1. orthorhombic Ir₄MnRu (Pmmm): r2SCAN stiffness matrix element C44 203 GPa, stiffness matrix element C55 138 GPa, stiffness matrix element C66 242 GPa